## BaCoS2O8 [R-3]
MACE-MPA-0 (machine-learned potential) results
GH: 25.35 GPa
Hill-averaged Young's modulus: 64.20 GPa
elastic stiffness constant C11: 103.8 GPa
elastic stiffness constant C12: 34.61 GPa
elastic stiffness constant C13: 32.48 GPa
elastic stiffness constant C33: 44.24 GPa